Computed values

| formula | space group | case | theory | remark | result |
|---|---|---|---|---|---|
| KScTe₂ | R-3m, No. 166 | - | PBEsol | - | hole eff. mass (directional harmonic avg.) 0.263 m_e |
| xenon (Xe) | Fm-3m, No. 225 | at 4 GPa | r²SCAN+D3(BJ) | - | hole eff. mass (directional harmonic avg.) 0.817 m_e; GH 10.37 GPa; E_VRH 27.11 GPa; elastic constant C11 31.09 GPa; elastic constant C12 19.67 GPa |
| Na4ZnAs2 | R-3m | - | r2SCAN | - | hole eff. mass (directional harmonic avg.) 0.761 m_e |
| C₁₀H₉BrClNO₂ | P2₁, No. 4 | - | r²SCAN+rVV10+SOC | doubtful | hole eff. mass (directional harmonic avg.) 3.865 m_e |
| SrBi₂TiO₆ | R3, No. 146 | - | PBEsol | - | hole eff. mass (directional harmonic avg.) 2.472 m_e; median optical transition energy E_med 5.408 eV |
| Mg₂SiSe₄ | P-3m1, No. 164 | - | PBEsol | - | hole eff. mass (directional harmonic avg.) 1.671 m_e; GH 21.19 GPa; E_VRH 55.14 GPa; elastic constant C11 65.10 GPa; elastic constant C12 34.83 GPa |
| NaAgMnTe₂ | Cm, No. 8 | at 1.5 GPa | PBEsol | - | hole eff. mass (directional harmonic avg.) 0.313 m_e; highest spin magnetic moment among all atomic sites 4.031 μ_B |
| Mg2Pb5S5Se2 | Cm | - | LDA | - | hole eff. mass (directional harmonic avg.) 0.241 m_e |
| barium zinc oxide (BaZnO₂) | P3₁21, No. 152 | -1.6% biaxial strain in the (10-10) plane | r2SCAN | - | hole eff. mass (directional harmonic avg.) 2.455 m_e; ΔE vs. the undeformed cell 3.728 meV/atom; average in-plane stress (tensile positive) -2.039 GPa |
| ordered Ga₀.₂Al₀.₈N | I4/m, No. 87 | -4.5% uniaxial strain along [100] | r2SCAN | - | hole eff. mass (directional harmonic avg.) 0.584 m_e; ΔE vs. the undeformed cell 25.42 meV/atom; uniaxial stress (+ tensile, − compressive) -22.52 GPa |
| La₂S₂HF | P-6m2, No. 187 | - | LDA | - | hole eff. mass (directional harmonic avg.) 1.006 m_e |
| NaClF | I4/mmm | +1.6% biaxial strain in the (110) plane, other dimensions held | PBEsol | - | hole eff. mass (directional harmonic avg.) 1.791 m_e; ΔE vs. the undeformed cell 1.281 meV/atom; average in-plane stress (tensile positive) 1.043 GPa |
| Tl₂PbMo₂O₈ | R-3m, No. 166 | - | revTPSS | doubtful | hole eff. mass (directional harmonic avg.) 1.275 m_e |
| Sr₂SiS₄ | Ama2, No. 40 | - | PBEsol | - | hole eff. mass (directional harmonic avg.) 1.508 m_e |
| CsPbCoH₆ | Cm, No. 8 | - | PBEsol | doubtful | hole eff. mass (directional harmonic avg.) 2.705 m_e |
| C₆H₆S₆ | P2₁/c, No. 14 | - | vdW-DF-cx | doubtful | hole eff. mass (directional harmonic avg.) 3.740 m_e |